Computed values

HSE06 ΔSCF on r2SCAN+rVV10 geometries run on bare Si(111), with adatoms and rest atoms (2×2), Cl atom (bonded to Si of the surface) of reacted SiCl4 (split into Cl3Si (on Si) and Cl (on Si)), coverage 0.65 per nm² (remark: not checked against measurements; the real surface's full reconstruction is left out; other products may be lower) finished: ΔBE(Cl 2p3/2) vs. Cl bonded to Si in SiCl4(g) = -3.10 eV
RPBE ΔSCF on r2SCAN+rVV10 geometries run on bare Ti(0001) slab, Cl atom (in Cl4W; bonded to W, and to 2 Ti of the surface; one of 4 alike) of the adsorbed product of the step WCl5 → WCl4* + Cl*, at a coverage of 0.84/nm² (remark: not checked against measurements; the product may have lower forms) finished: Cl 2p3/2 binding energy shift relative to Cl bonded to H in gas-phase HCl (work function of the adsorbate-free surface added) = -3.34 eV
r2SCAN ΔSCF on r2SCAN+rVV10 geometries run on bare monoclinic-phase ZrO2 (-111) substrate, Cl atom (in Cl3Ti; bonded to Ti) of the adsorbed product of the step TiCl3* → TiCl2* + Cl* (earlier: TiCl4 dissociates at its bond to Cl), at a coverage of 0.75/nm² (remark: not checked against measurements; the product may have lower forms) finished: ΔBE(Cl 2p3/2) vs. Cl bonded to Ti in TiCl4(g) = -2.25 eV, ΔBE_initial(Cl 2p3/2) vs. Cl bonded to Ti in TiCl4(g) = -1.17 eV, final-state contribution to the Cl 2p3/2 core-level shift relative to Cl bonded to Ti in gas-phase TiCl4 = -1.08 eV
r2SCAN ΔSCF on r2SCAN+rVV10 geometries run on bare monoclinic-phase HfO2 (001) substrate, Cl atom (bonded to Si, and to Hf of the surface) of intact adsorbed Si2Cl6, at a coverage of 0.95/nm² (remark: not checked against measurements; the surface is metastable, as it has a lower form; at best metastable, as a reacted form is lower) finished: ΔBE(Cl 2p3/2) vs. Cl bonded to Si in Si2Cl6(g) = -1.23 eV, ΔBE_initial(Cl 2p3/2) vs. Cl bonded to Si in Si2Cl6(g) = 0.23 eV, final-state contribution to the Cl 2p3/2 core-level shift relative to Cl bonded to Si in gas-phase Si2Cl6 = -1.46 eV
r2SCAN ΔSCF on r2SCAN+rVV10 geometries run on clean (10-10) surface of wurtzite ZnO, Cl atom (in Cl2Ti; bonded to Ti, and to 2 Zn of the surface) of the adsorbed product of the step TiCl3* → TiCl2* + Cl* (earlier: TiCl4 dissociates at its bond to Cl), at a coverage of 0.75/nm² (remark: not checked against measurements; the product may have lower forms) finished: ΔBE(Cl 2p3/2) vs. Cl bonded to Ti in TiCl4(g) = -1.39 eV, ΔBE_initial(Cl 2p3/2) vs. Cl bonded to Ti in TiCl4(g) = -0.22 eV, final-state contribution to the Cl 2p3/2 core-level shift relative to Cl bonded to Ti in gas-phase TiCl4 = -1.17 eV
RPBE ΔSCF on r2SCAN+rVV10 geometries run on bare Mo(110) slab, Cl atom (in Cl3Ta; bonded to Ta) of reacted TaCl5 (split into Cl3Ta (on Mo) and 2 × Cl (on Mo)), at a coverage of 0.89/nm² (remark: not checked against measurements; other products may be lower; a charge-transfer final state, so the main line may lie higher) finished: ΔEB(Cl 2p3/2) + Φ(adsorbate-free surface), relative to the average over 5 Cl bonded to Ta in gaseous TaCl5 = -2.74 eV
HSE06 ΔSCF on r2SCAN+rVV10 geometries run on (0001)-oriented β-Si3N4 with surface concentrations of 6.0 × 10¹⁴ NH2/cm² and 6.0 × 10¹⁴ NH/cm², Cl atom (bonded to Nb; accepting 2 H bonds from N; one of 5 alike) of intact adsorbed NbCl5, at a coverage of 0.67/nm² (remark: not checked against measurements; less sure, as electrons probably drifted into a level that the hole pulls down) finished: core-level Cl 2p3/2 binding-energy shift relative to Cl bonded to Nb in gaseous NbCl5, a mean over 5 such atoms = -2.71 eV
r2SCAN ΔSCF on r2SCAN+rVV10 geometries run on pristine InAs(110), Cl atom (in Cl3Hf; bonded to Hf; Cl-Hf 2.33 Å; one of 2 alike) of the adsorbed product of the step HfCl4 → HfCl3* + Cl*, at a coverage of 0.64/nm² (remark: not checked against measurements; the product may have lower forms) finished: ΔBE(Cl 2p3/2) vs. Cl bonded to Hf in HfCl4(g) = -1.47 eV, ΔBE_initial(Cl 2p3/2) vs. Cl bonded to Hf in HfCl4(g) = 0.39 eV, final-state contribution to the Cl 2p3/2 core-level shift relative to Cl bonded to Hf in gas-phase HfCl4 = -1.86 eV
r2SCAN ΔSCF on r2SCAN+rVV10 geometries run on bare GaN(10-10), Cl atom (in Cl3Si; bonded to Si; one of 2 alike) of reacted SiCl4 (split into Cl3Si (on Ga and N) and Cl (on Ga)), coverage 1.01 per nm² (remark: not checked against measurements; other products may be lower) finished: ΔBE(Cl 2p3/2) vs. Cl bonded to Si in SiCl4(g) = -1.74 eV, ΔBE_initial(Cl 2p3/2) vs. Cl bonded to Si in SiCl4(g) = -0.37 eV, final-state contribution to the Cl 2p3/2 core-level shift relative to Cl bonded to Si in gas-phase SiCl4 = -1.37 eV
PBEsol ΔSCF on r2SCAN+rVV10 geometries run on bare Cu(100) slab, Cl atom (bonded to 4 Cu of the surface) of reacted SiHCl3 (split into Cl2HSi (on Cu) and Cl (on Cu)), at a coverage of 0.99/nm² (remark: not checked against measurements; other products may be lower) finished: Cl 2p3/2 binding energy shift relative to Cl bonded to Si in gas-phase SiHCl3 (work function of the adsorbate-free surface added) = -3.22 eV
r2SCAN ΔSCF on r2SCAN+rVV10 geometries run on hydroxylated α-Al2O3(0001), with 15.3 bridging OH per nm², Cl atom (in Cl2OV; bonded to V; accepting an H bond from O; Cl-V 2.24 Å) of the adsorbed product of the step O-H* + VOCl3 → O-VOCl2* + HCl, coverage 0.73 per nm² (remark: not checked against measurements; the product may have lower forms) finished: ΔBE(Cl 2p3/2) vs. Cl bonded to V in VOCl3(g) = -3.63 eV, ΔBE_initial(Cl 2p3/2) vs. Cl bonded to V in VOCl3(g) = -2.66 eV, final-state contribution to the Cl 2p3/2 core-level shift relative to Cl bonded to V in gas-phase VOCl3 = -0.97 eV
HSE06 ΔSCF on r2SCAN+rVV10 geometries run on α-cristobalite SiO2(101) surface with 2.4 OSi(CH3)3 and 2.4 OH groups per nm², Cl atom (bonded to Nb; Cl-Nb 2.32 Å; one of 4 alike) of intact adsorbed NbCl5, at a coverage of 0.61/nm² (remark: not checked against measurements; one of several forms of this termination) finished: core-level Cl 2p3/2 binding-energy shift relative to Cl bonded to Nb in gaseous NbCl5, a mean over 5 such atoms = -1.99 eV
PBEsol ΔSCF on r2SCAN+rVV10 geometries run on AlN(0001) with 75% OH and 25% H2O on the top-layer Al sites, Cl atom (bonded to Zr; accepting an H bond from O; one of 4 alike) of intact adsorbed ZrCl4, at a coverage of 1.00/nm² (remark: not checked against measurements; the slab has an unscreened polarization field; the surface is metastable, as it has a lower form; partly dissociated, with a bond stretched by over 18%; a bond of the surface opens) finished: ΔBE(Cl 2p3/2) vs. Cl bonded to Zr in ZrCl4(g) = -3.22 eV
r2SCAN ΔSCF on r2SCAN+rVV10 geometries run on bare W(110) slab, Cl atom (bonded to 3 W of the surface; one of 2 alike) of reacted SOCl2 (split into S (on W), O (on W) and 2 × Cl (on W)), at a coverage of 0.88/nm² (remark: not checked against measurements; other products may be lower) finished: Cl 2p3/2 binding energy shift relative to Cl bonded to S in gas-phase SOCl2 (work function of the adsorbate-free surface added) = -1.92 eV, Cl 2p3/2 BE shift, initial-state part (adsorbate-free surface WF added, reference: Cl bonded to S in gas-phase SOCl2) = 0.88 eV, Cl 2p3/2 BE shift due to final-state effects, referenced to Cl bound to S in SOCl2 vapor (WF of the adsorbate-free surface added to the BE) = -2.80 eV
HSE06 ΔSCF on r2SCAN+rVV10 geometries run on pristine anatase TiO2(101), Cl atom (bonded to Si, and to Ti of the surface; one of 2 alike) of intact adsorbed SiH2Cl2, at a coverage of 0.86/nm² (remark: not checked against measurements; at best metastable, as a reacted form is lower) finished: ΔBE(Cl 2p3/2) vs. Cl bonded to Si in SiH2Cl2(g) = -0.38 eV
r2SCAN ΔSCF on r2SCAN+rVV10 geometries run on bare Pd(111) slab, Cl atom (in Cl4W; bonded to W, and to Pd of the surface; one of 3 alike) of the adsorbed product of the step WCl5 → WCl4* + Cl*, at a coverage of 0.95/nm² (remark: not checked against measurements; the product may have lower forms) finished: Cl 2p3/2 binding energy shift relative to Cl bonded to H in gas-phase HCl (work function of the adsorbate-free surface added) = -3.95 eV, Cl 2p3/2 BE shift, initial-state part (adsorbate-free surface WF added, reference: Cl bonded to H in gas-phase HCl) = 0.50 eV, Cl 2p3/2 BE shift due to final-state effects, referenced to Cl bound to H in HCl vapor (WF of the adsorbate-free surface added to the BE) = -4.45 eV
PBEsol ΔSCF on r2SCAN+rVV10 geometries run on bare Al(111) slab, Cl atom (in BCl2; bonded to B, and to Al of the surface) of the adsorbed product of the step BCl3 → BCl2* + Cl*, at a coverage of 0.91/nm² (remark: not checked against measurements; the product may have lower forms) finished: Cl 2p3/2 binding energy shift relative to Cl bonded to B in gas-phase BCl3 (work function of the adsorbate-free surface added) = -3.26 eV
PBEsol ΔSCF on r2SCAN+rVV10 geometries run on adsorbate-free Ge(100) with buckled Ge-Ge dimers in a p(2×2) arrangement, Cl atom (bonded to Al, and to Ge of the surface) of intact adsorbed AlCl3, at a coverage of 0.78/nm² (remark: not checked against measurements) finished: ΔBE(Cl 2p3/2) vs. Cl bonded to Al in AlCl3(g) = -2.50 eV
r2SCAN ΔSCF on r2SCAN+rVV10 geometries run on bare 4H-SiC(11-20), Cl atom (bonded to Si of the surface) of reacted SiH2Cl2 (split into ClH2Si (on C and Si) and Cl (on Si)), at a coverage of 0.93/nm² (remark: not checked against measurements; other products may be lower) finished: ΔBE(Cl 2p3/2) vs. Cl bonded to Si in SiH2Cl2(g) = -2.19 eV, ΔBE_initial(Cl 2p3/2) vs. Cl bonded to Si in SiH2Cl2(g) = -0.25 eV, final-state contribution to the Cl 2p3/2 core-level shift relative to Cl bonded to Si in gas-phase SiH2Cl2 = -1.94 eV
PBEsol ΔSCF on r2SCAN+rVV10 geometries run on bare Co(0001) slab, Cl atom (bonded to 3 Co of the surface) of the adsorbed product of the step TiCl4 → TiCl3* + Cl*, at a coverage of 1.19/nm² (remark: not checked against measurements; the product may have lower forms) finished: Cl 2p3/2 binding energy shift relative to Cl bonded to Ti in gas-phase TiCl4 (work function of the adsorbate-free surface added) = -2.23 eV
PBEsol ΔSCF on r2SCAN+rVV10 geometries run on bare Ir(111) slab, Cl atom (bonded to Si, and to Ir of the surface) of intact adsorbed SiMe2Cl2, at a coverage of 0.98/nm² (remark: not checked against measurements; at best metastable, as a reacted form is lower) finished: core-level Cl 2p3/2 binding-energy shift (relative to Cl bonded to Si in gaseous SiMe2Cl2, after adding the adsorbate-free surface's work function) = -0.91 eV